w-BN(10-10) surface, 6.6 Å thick film; GGA-PBEsol; electron affinity: 1.45 eV; vs expt.: BN (cubic, F-43m): electron affinity = -0.3 eV
trigonal B3N2P (space group P3m1), neutral missing P atom, calculated in a cell of 24 atoms; optB86b-vdW; density of states within about 0.4 eV of the Fermi level: 0.137 states/eV per atom